Calculated properties

According to r2SCAN, K<sub>3</sub>Ge(OH)S<sub>3</sub>·H<sub>2</sub>O (P-1, no. 2) has an elastic constant C<sub>45</sub> of 0.1 GPa, an elastic constant C<sub>46</sub> of 0.4 GPa and an elastic constant C<sub>56</sub> of -2.2 GPa.